We ran SevenNet-0 (machine-learned potential) on Zr2VCrGe2 (space group Immm) (remark: doubtful: the cell and its end members may not have kept one structure) and found that its energy of mixing ΔE_mix (reference states: ZrVGe and ZrCrGe, both in space group I4/mmm) is -12.93 meV atom⁻¹. When monoclinic CrGe4V3Zr4 (space group C2/m) is calculated with r2SCAN+rVV10 (remark: doubtful: the cell and its end members may not have kept one structure), the energy of mixing ΔE_mix (reference states: ZrVGe and ZrCrGe, both in space group I4/mmm) is -12.76 meV atom⁻¹.